{"formula": "monoclinic Cr2PtO8", "sg": "C2/m", "xc": "r²SCAN+D4", "energy barrier for interlayer sliding [meV/Å^2]": 9.21, "interlayer sliding barrier (at the harder gap if there are two) [meV/Å^2]": 9.21}
{"formula": "La7RhTi8Sb8O48", "sg": "P312", "xc": "r²SCANh", "volume per atom [A^3/atom]": 13.0}
{"formula": "rhombohedral sodium hexachlorozirconate", "sg": "R-3", "xc": "HSE06+D3", "computed bandgap energy [eV]": 4.91}
{"formula": "monoclinic Zr5HfC4", "sg": "C2/m", "case": "(100) face", "xc": "DFT-r2SCAN", "surface energy γ [J/m2]": 1.46}
{"formula": "monoclinic Ti4CO5", "sg": "C2/m", "case": "(001) face", "xc": "the study of adsorption in HSE06 (starting from r²SCAN's structures)", "HSE06 adsorption energy of OH [eV]": -1.83}
{"formula": "trigonal Ru16FeCa7O48", "sg": "P-31m", "xc": "DFT-r2SCAN", "remark": "the magnetic order is undecided", "maximum on-site magnetic moment [μ_B]": 3.78, "magnetization [T]": 0.05, "energy change from FM to the most stable non-FM ordering [meV per magnetic atom]": -134}
{"formula": "cubic GaAcO3", "sg": "Pm-3m", "case": "neutral O vacancy", "xc": "DFT-r2SCAN", "total magnetic moment difference (cell with one vacancy minus perfect cell) [μ_B]": 0.00}
{"formula": "orthorhombic TlNa3Rb", "sg": "Cmmm", "xc": "r²SCAN+rVV10", "ρ [g/cm³]": 2.87, "E_hull (compound itself excluded from the hull) [meV per atom]": 32, "atomization energy per atom [eV atom⁻¹]": 1.36, "total DOS at the Fermi energy [per eV per atom]": 0.46}
{"formula": "Lu7HfNb8C16", "sg": "P-1", "xc": "DFT-r2SCAN", "compression modulus [GPa]": 228}
{"formula": "cubic In4GeS4", "sg": "Pa-3", "case": "Al interstitial defect", "xc": "r²SCAN, against HSE06's band edges", "deepest defect energy level (above the VBM or below the CBM, whichever is closer) [eV]": 0.35}
{"formula": "monoclinic In2HgCu2S5", "sg": "Cm", "case": "(20-1) face", "xc": "r²SCAN+rVV10", "surface energy γ [J/m2]": 0.59}
{"formula": "tetragonal ZnTa4B", "sg": "P4/nbm", "xc": "DFT-r2SCAN", "ρ [g/cm³]": 14.74, "E_hull (compound itself excluded from the hull) [meV per atom]": 112, "atomization energy per atom [eV atom⁻¹]": 6.83, "total DOS at the Fermi energy [per eV per atom]": 0.46}